Computed values

crystal & method & remark & harmonic-oscillator adsorption free energy at 10 Pa, 200 °C [eV] & harmonic-oscillator adsorption free energy at 10 Pa, 300 °C [eV] & harmonic-oscillator adsorption free energy at 10 Pa, 400 °C [eV] \\
\hline
AlH2F adsorbed on Ru(0001) & r2SCAN+rVV10//rev-vdW-DF2 & the same calculation in rev-vdW-DF2 missed its lab check on binding energies & -2.77 & -2.52 & -2.28 \\
Al(N(CH$_3$)$_2$)F$_2$ adsorbate on Al$_3$Ti(110) with Al termination & r2SCAN+rVV10//rev-vdW-DF2 & the same calculation in rev-vdW-DF2 missed its lab check on binding energies & -1.33 & -1.05 & -0.77 \\